Simulation summary

bare θ-TaN(0001), ending in Ta, surface Ta atom (bonded to 3 N, and to 2 F of the adsorbate; 0.1 Å above the adsorbate-free surface's top heavy atom) beside reacted MoF6 (split into F4Mo (on Ta) and 2 × F (on Ta)), coverage 1.12 per nm²
functional: PBEsol ΔSCF on r2SCAN+rVV10 geometries
remark: its lab check passed, but had no case like this; the surface is metastable, as it has a lower form; other products may be lower
Ta 4f7/2 core-level shift with respect to the substrate line: -0.11 eV